DFT results

We ran DFT-PBEsol on ZnB2N2 (space group P-3m1) and found that its atomic volume is 11.0 Å^3/atom.
When Br1 In2 Te1 (space group R-3m) is calculated with DFT-r2SCAN, the magnetic moment is 0.00 μ_B/atom.
We ran DFT-r2SCAN on Mn2AgAu (space group I4/mmm) and found that its atomic volume is 16.5 Å^3/atom.
When C1 Cl2 Dy2 (space group P-3m1) (temperature: 300) is calculated with Boltzmann equation in r2SCAN+rVV10, the orientation-averaged phonon thermal conductivity at 300 K from r²SCAN Boltzmann transport calculations is 8.05 W m-1 K-1, the κ_lat along the lowest-conductivity axis (T = 300 K, BTE, r²SCAN) is 1.58 W m-1 K-1, the κ_lat anisotropy (most conductive over least conductive direction) at T = 300 K in r2SCAN with a dispersion correction is 7.1, the mean phonon Γ/ω (r2SCAN+vdW, 300 K) is 1.6 % and the relative coherence contribution to the lattice thermal conductivity at 300 K (BTE, r2SCAN) is 1 %.